Calculated properties

PET-MAD-S 1.6 (machine-learned potential) predicts that Ag2AlInTe4 (space group I-4) (-1.6% biaxial strain in the (001) plane) has an atomic volume of 32.0 Å3/atom. PBE+U gives Ge2VO4 (space group P42/mbc) a largest on-site spin moment of 1.080 Bohr magnetons. DFT (LDA) predicts that Pd3Ni4 (space group R-3m) (nonmagnetic calculation) (remark: doubtful) has a DOS near E_F (about ±0.4 eV) of 1.973 states/eV per atom. GLLB-SC gives tetragonal zircon BiVO4 (space group I41/amd) an effective mass of electrons of 1.54 m0. DFT-PBEsol predicts that ErTlTe2 (space group R-3m) has a largest on-site spin moment of 2.587 Bohr magnetons. When Sn (Fd-3m) is measured, the Debye temperature is 210 K (gray, calorimetric, low-temperature limit). When Sn (I41/amd) is measured, the Poisson's ratio is 0.33 (293 K, annealed), the Vickers hardness is 5 kgf/mm², the longitudinal speed of sound is 3320 m/s (298 K, rolled) and the transverse speed of sound is 1670 m/s, or 1.67 km/s (298 K, rolled). DFT-PBEsol gives α-tin a Poisson's ratio (Voigt–Reuss–Hill average) of 0.275, an empirically predicted hardness H_V of 3.346 GPa, a speed of sound (longitudinal, polycrystalline) of 3.558 km/s, a v_t (polycrystal) of 1.981 km/s and a Debye temperature from elastic constants of 201.0 K. DFT-PBE predicts that La5Pb3 (space group P63/mcm) has a computed electronic band gap of 0.00 eV. DFT-PBEsol gives PdRuSi (space group P-62m) an atomic volume of 13.7 Å3/atom.